| formula | symmetry | functional | result |
|---|---|---|---|
| Tl₂CaThSe₄ | P2/m | r²SCAN+rVV10 | avg. Bader charge (Tl) 0.56 e; avg. Bader charge (Ca) 1.49 e; avg. Bader charge (Th) 2.22 e; avg. Bader charge (Se) -1.21 e |
| Mg₂Au₃In | P4/mmm | r²SCAN | average Bader volume of Mg 5.6 Å^3; average Bader volume of Au 27.0 Å^3; average Bader volume of In 18.3 Å^3 |